Calculated properties

isotropic Eliashberg theory in PBEsol run on Bi1 Cu1 (space group No. 51) finished: superconducting transition temperature from isotropic Eliashberg theory = 0.9 K; vs lab value: Bi1 Cu1 (phase not stated): superconducting temperature 2.2 K (unstable phase)
DFT-HSE06 run on ordered Hg0.25Zn0.75S (space group No. 31) finished: calculated min. direct gap = 2.41 eV
r2SCAN+rVV10 run on Cu2 La1 Pd1 (space group No. 51) finished: density = 8.68 g/cm^3, decomposition energy ΔEd (compound minus competing phases) = 32 meV/atom, cohesive energy of the solid = 4.64 eV/atom, total DOS at the Fermi energy = 0.53 per eV per atom
r2SCAN+U run on Mo1 O5 V2 (space group No. 15) finished: E_f = -2.32 eV/atom
a learned potential, quasi-harmonic to first order, on a structure that the potential relaxed and DFT didn't run on C5 Hf1 W4 (space group No. 166) finished: average linear thermal expansion coefficient at 300 K (machine-learning potential) = 3.9 ppm/°C, MLIP-predicted mean CLTE, 300 K to 1000 K = 5.0 ppm/°C, mean Grüneisen constant at 300 K using a machine-learned force field = 1.54, thermal pressure coefficient at 300 K from a machine-learning potential = 4.21 MPa/K, αa(300 K) from a machine-learned interatomic potential = 4.2 ppm/°C, αb (300 K, MLIP) = 4.2 ppm/°C
DFT-r2SCAN run on Fe4 Pd1 Rh3 (space group No. 229) finished: decomposition energy ΔEd (compound minus competing phases) = 43 meV/atom, total DOS at the Fermi energy = 0.83 per eV per atom
DFT-r2SCAN run on B1 Co2 Ni4 (space group No. 125) finished: E_f = -0.11 eV/atom
r2SCAN+U run on Nb1 O4 Ti1 (space group No. 12) finished: shear modulus μ = 105 GPa, elastic modulus = 275 GPa
DFT-r2SCAN run on Au2 O3 Ru1 (space group No. 162) finished: maximum local magnetic moment = 0.93 μ_B, volume magnetization μ0M = 0.00 T, abs(P(EF)) = 0.00 %, energy of the lowest non-ferromagnetic order relative to the ferromagnetic state = -128.4 meV per magnetic atom
r2SCAN+rVV10 run on Ge1 In2 Pt1 S5 (space group No. 63) finished: density = 5.91 g/cm^3, decomposition energy ΔEd (compound minus competing phases) = 117 meV/atom, cohesive energy of the solid = 3.99 eV/atom
diffusion Monte Carlo on cohesion (with LDA's fixed nodes, against r2SCAN+rVV10) run on C5HB2N2 (space group No. 166) finished: diffusion Monte Carlo correction to the cohesive energy = -0.04 eV/atom
DFT-r2SCAN run on ordered FeGa0.5Al0.5 (space group No. 139) finished: net magnetization = 0.00 μ_B/atom